[HSE06 + spin-orbit coupling] interface of GaSb with In0.375Al0.4375Ga0.1875Sb on a (001) GaSb substrate: band offset CBM(In0.375Al0.4375Ga0.1875Sb) − CBM(GaSb) = 0.308 eV, band offset VBM(GaSb) − VBM(In0.375Al0.4375Ga0.1875Sb) = 0.071 eV, computed Eg(GaSb) = 0.589 eV, computed Eg(In0.375Al0.4375Ga0.1875Sb) = 0.969 eV
[r2SCAN+rVV10] NbSe3 (001) on Ti3AlC (110): work of separation = 3.51 J/m2, shortest interfacial contact distance = 2.44 Å, work function of NbSe3 minus that of Ti3AlC = 1.21 eV
[r2SCAN+rVV10] La2O2Te (101) on MoO3 (100): work of separation = 0.86 J/m2, shortest interfacial contact distance = 2.39 Å, dipole-induced potential shift at the interface = -4.05 eV
[r2SCAN meta-GGA] crystalline PtRh gate on amorphous ZrO2, with 7 interfacial O atoms per nm² (remark: a learned potential made the glass): workfunction of the detached gate metal = 6.475 eV, unrelaxed work of adhesion = 1.985 J/m2
[HSE06 + spin-orbit coupling] interface of InAs0.8125P0.1875 with In0.8125Al0.1875As on a (001) InAs0.8125P0.1875 substrate: band offset CBM(In0.8125Al0.1875As) − CBM(InAs0.8125P0.1875) = 0.161 eV, band offset VBM(InAs0.8125P0.1875) − VBM(In0.8125Al0.1875As) = 0.009 eV, computed Eg(InAs0.8125P0.1875) = 0.484 eV, computed Eg(In0.8125Al0.1875As) = 0.653 eV
[r2SCAN+rVV10] MgGeO3 (110) on Ga2Te5 (121): work of separation = 0.60 J/m2, shortest interfacial contact distance = 1.96 Å, dipole-induced potential shift at the interface = -0.50 eV
[r2SCAN meta-GGA] crystalline W3Nb gate on amorphous ZrO2, with 7 interfacial O atoms per nm² (remark: a learned potential made the glass; this method failed its lab check): effective work function = 4.297 eV
[r2SCAN+rVV10] NbIr (100) on BP (110) (remark: this method failed a lab check: work of separation): work of separation = 3.42 J/m2
[r2SCAN+rVV10] β-MoTe2 (001) on CdSiAs2 (110) (remark: this method failed a lab check: work of separation): work of separation = 0.28 J/m2
[r2SCAN meta-GGA] amorphous La0.5Y0.5O1.09N0.27/4H-SiC interface (remark: a learned potential made the glass): insulator density = 5.429 g/cm^3, gate dielectric optical permittivity ε_opt = 4.490
[r2SCAN meta-GGA] substitutional As on the Si site at the GaP/Si(001) interface, 1.69 x 10^14 cm^-2: interfacial segregation energy (Si bulk reference) = -0.11 eV
[r2SCAN+rVV10] P6/mmm YbSi2(10-11) on Pm-3m LuMg(100): work of separation = 2.43 J/m2, shortest interfacial contact distance = 2.73 Å, work function of YbSi2 minus that of LuMg = 0.84 eV
[r2SCAN+rVV10 with HSE06 band edges] NaYS2 (10-14) on CaTe (100): band offset VBM(NaYS2) − VBM(CaTe) = -1.19 eV, band offset CBM(NaYS2) − CBM(CaTe) = -0.03 eV
[r2SCAN+rVV10] Fd-3m Gd2Ti2O7(110) on Cc Cu2SiS3(010): work of separation = 0.97 J/m2, shortest interfacial contact distance = 1.63 Å, dipole-induced potential shift at the interface = -1.74 eV
[r2SCAN with HSE06 band edges] WC/Ge (111) contact (remark: this method failed its lab check): ΦBn = 0.57 eV, ΦBp = 0.09 eV
[HSE06 + spin-orbit coupling] interface of GaAs with Si0.03125Ge0.96875 on a (110) GaAs substrate: band offset VBM(GaAs) − VBM(Si0.03125Ge0.96875) = -0.568 eV, computed Eg(GaAs) = 1.304 eV, computed Eg(Si0.03125Ge0.96875) = 0.720 eV
[r2SCAN+rVV10] Cu (001) on Ti-ended tetragonal perovskite-structured PbTiO3 (100): interfacial spacing d = 2.00 Å
[r2SCAN meta-GGA] Co host with In solute at T = 800 K: free energy of grain boundary segregation = -0.870 eV, most negative segregation energy = -1.253 eV, misfit volume ΔV = 8.832 Å3
[r2SCAN with HSE06 band edges] TaPd3/AlAs (001) contact (remark: this method failed its lab check): ΦBn = 0.78 eV, ΦBp = 1.21 eV
[r2SCAN with hybrid band edges] amorphous Al0.8Ta0.2O1.7/4H-SiC interface (remark: a learned potential made the glass; this method failed a lab check: barrier for electrons): conduction-band offset ΔEc (Al0.8Ta0.2O1.7 minus 4H-SiC) = 1.277 eV
[r2SCAN+rVV10] NiAl (110) on GeS (100): shortest interfacial contact distance = 2.35 Å, dipole-induced potential shift at the interface = 0.40 eV
[r2SCAN+rVV10 with HSE06 band edges] P-6m2 MoP(10-10) on Fd-3m C(100) (remark: this method failed a lab check: a barrier's change between two metals on one substrate): ΦBn = 4.00 eV, ΦBp = 1.30 eV
[r2SCAN+rVV10 with HSE06 band edges] MoSeS on WSeS (remark: this method failed a lab check: barrier for holes): band offset VBM(WSeS) − VBM(MoSeS) = 0.367 eV
[r2SCAN+rVV10] P63/mmc Ho(0001) on P6322 CaTa4O11(11-20) (remark: this method failed a lab check: work of separation): work of separation = 2.94 J/m2
[r2SCAN+rVV10] Fe (100) on ZnAl2Se4 (100): shortest interfacial contact distance = 2.43 Å, dipole-induced potential shift at the interface = -1.71 eV
[a dielectric-dependent hybrid + spin-orbit coupling] interface of SrSnO3 with YScO3 on a (001) YScO3 substrate: band offset VBM(SrSnO3) − VBM(YScO3) = -0.912 eV, computed Eg(SrSnO3) = 4.598 eV, computed Eg(YScO3) = 6.718 eV
[r2SCAN meta-GGA] Bi gate on amorphous Al2O3 (remark: a learned potential made the glass): workfunction of the detached gate metal = 3.995 eV, unrelaxed work of adhesion = 0.157 J/m2
[r2SCAN with HSE06 band edges] Lu3Si5 on β-Ga2O3(001) (remark: this method failed its lab check): ΦBn = -0.30 eV, ΦBp = 4.49 eV
[r2SCAN with hybrid band edges] amorphous Zn0.6Ba0.4O/GaN interface (remark: a learned potential made the glass; this method failed a lab check: barrier for electrons): conduction-band offset ΔEc (Zn0.6Ba0.4O minus GaN) = 0.553 eV
[r2SCAN meta-GGA] PdSi on Si(110), with segregated H: interfacial energy per unit area (γ_int) = 0.99 J/m2
[r2SCAN+rVV10 with dielectric-dependent hybrid r2SCAN band edges] InP (100) on MgSiAs2 (001), coincidence cell 2 (remark: not checked against measurements): band offset VBM(InP) − VBM(MgSiAs2) = -0.05 eV, band offset CBM(InP) − CBM(MgSiAs2) = -0.49 eV
[r2SCAN with HSE06 band edges] Rh/6H-SiC (000-1) contact (remark: this method failed its lab check): ΦBn = 1.13 eV, ΦBp = 1.77 eV